## niobium cobalt oxide (NbCo5O8) (space group R-3m, no. 166)
PBE+U results
max. atomic spin moment ms: 2.710 Bohr magnetons